DFT results

Mg₄MoRh₅ (space group P4/mmm)
functional: r²SCAN
shear modulus G: 67.5 GPa
Young's modulus of elasticity: 175 GPa
Poisson ratio: 0.30
theoretical density: 8.03 g/cm³
bulk modulus: 146 GPa
universal anisotropy index A^U: 1.1

BaMgGaGe2 (space group I-4m2)
functional: r²SCAN
shear modulus G: 23.1 GPa
Young's modulus of elasticity: 59.7 GPa
Poisson ratio: 0.29
theoretical density: 5.23 g/cm³
bulk modulus: 47.2 GPa
universal anisotropy index A^U: 1.2

C₂₆H₂₄N₂NiO₂S₄ (space group P1̄)
functional: r2SCAN+rVV10
shear modulus G: 5.2 GPa
Young's modulus of elasticity: 13.6 GPa
Poisson ratio: 0.32
theoretical density: 1.62 g/cm³
bulk modulus: 11.4 GPa
universal anisotropy index A^U: 2.1

MgZr2Al2 (space group P4/mbm)
functional: r²SCAN
shear modulus G: 65.8 GPa
Young's modulus of elasticity: 160 GPa
Poisson ratio: 0.22
theoretical density: 4.29 g/cm³
bulk modulus: 95.0 GPa
universal anisotropy index A^U: 1.6

C₁₂H₁₈NiO₄ (space group P1̄)
functional: r2SCAN+rVV10
shear modulus G: 6.8 GPa
Young's modulus of elasticity: 17.4 GPa
Poisson ratio: 0.28
theoretical density: 1.62 g/cm³
bulk modulus: 11.6 GPa
universal anisotropy index A^U: 8.7

Cu₄AuAl (space group C2/m)
functional: r²SCAN
shear modulus G: 44.8 GPa
Young's modulus of elasticity: 123 GPa
Poisson ratio: 0.37
theoretical density: 10.2 g/cm³
bulk modulus: 154 GPa
universal anisotropy index A^U: 2.6

La₄In₃ (space group R3̄)
functional: r²SCAN
shear modulus G: 17.6 GPa
Young's modulus of elasticity: 46.2 GPa
Poisson ratio: 0.31
theoretical density: 6.79 g/cm³
bulk modulus: 41.5 GPa
universal anisotropy index A^U: 1.1

Y₄Bi₂S₉ (space group P3̄c1)
functional: r2SCAN+rVV10
shear modulus G: 25.0 GPa
Young's modulus of elasticity: 67.5 GPa
Poisson ratio: 0.35
theoretical density: 4.57 g/cm³
bulk modulus: 72.7 GPa
universal anisotropy index A^U: 0.21